monoclinic AgLa4PdSn8 (Cm)
functional: PET-OMat-S (machine-learned potential)
volume per atom: 28 Å³/atom

trigonal CInNbTa (P-3m1)
functional: PBEsol
volume per atom: 15 Å³/atom